DFT results

transition-state theory on HSE06-D3(BJ)//r2SCAN+rVV10 predicts that the reaction O-H* + ZnEt2 → O-ZnEt* + C2H6 (ZnEt2 = diethylzinc) at a full inhibitor layer of butanethiol (bound by BuSH + OH* → C4H9S* + H2O; 3.3 per nm²) on a-HfO2 with an OH site density of 6.7 sites/nm² (1.19 nm² cell, gas at 10 Pa) (remark: not checked against measurements; one patch of a glass that a learned potential made; with estimated vibrations) has a log10 of the net rate per site in s⁻¹, ignoring competing reactions (150 °C) of 1.8, a log10 of the net rate per site in s⁻¹, ignoring competing reactions (250 °C) of 1.2 and a log10 of the net rate per site in s⁻¹, ignoring competing reactions (350 °C) of 0.8.